Simulation summary

compound	symmetry	system	functional	remark	mean density of states in a window of roughly ±0.4 eV centred on EF [states/eV per atom]
CaRh6As4 (calcium rhodium arsenide)	P-6m2	point defect V_Rh[0] (4-fold site), 33 atoms/cell	DFT-PBEsol	-	0.469
6R-TaSe2	-	point defect La_Ta (site 1 of 2), sublattice concentration 1/8	optB88-vdW	doubtful: the cells may differ in a second way, such as a distortion that only some of them made, so their differences needn't come from the stated change	0.487
W-Rh compound WRh3	P63/mmc	-	SOGGA	-	0.703
Y-Ni-Sn compound Y3NiSn5	P31m	point defect V_Sn[0] (10-fold site), 27 atoms/cell	DFT-HSE06	-	0.451